LaSnP2 [P4/mmm] by SCAN -> volume 25.5 Å³/atom